Simulation summary

[PET-OMat-S (machine-learned potential)] IrPtSn₄ in P4/mmm, No. 123: volume per atom = 22.7 Å³ per atom
[PET-OMat-S+D3(BJ) (machine-learned potential)] Mg₄ZnO₅ in I4/mmm, No. 139, (001) in-plane biaxial strain of -1.2%: volume per atom = 9.3 Å³ per atom
[r2SCAN meta-GGA] Ge₂BiSbSe₅ in Cm, No. 8: volume per atom = 27.6 Å³ per atom
[DFT (PBEsol)] Ba₂ZrSnO₆ in Fm3̄m, No. 225, at 6 GPa: volume per atom = 13.8 Å³ per atom
[optPBE-vdW] Cu₂Al₂SeS₃ in Pm, No. 6: volume per atom = 24.7 Å³ per atom
[r²SCAN+D3(BJ)] Mg₅C in R3̄m, No. 166: volume per atom = 19.5 Å³ per atom
[BEEF-vdW] CaBi₂S₄ in R3̄m, No. 166: volume per atom = 27.3 Å³ per atom
[MS2] BaMgAl₃ in F222, No. 22: volume per atom = 24.7 Å³ per atom